Calculated properties

LAK on r2SCAN geometries gives GaAlAs2:Se (P-4m2, [Se] = 3.4×10²⁰ cm⁻³, 1.56% of As sites) (ordered alloy, periodic dopants in charge state q = 0, undoped lattice parameters from r2SCAN, w/o SOC) (remark: the same calculation in HSE06 missed its lab check) a conductivity effective mass along c (pristine host, rigid-band model, same electron density) of 0.362 m_0 and a m*_opt ⊥ c (undoped host, rigid bands, same n) of 0.290 m_0.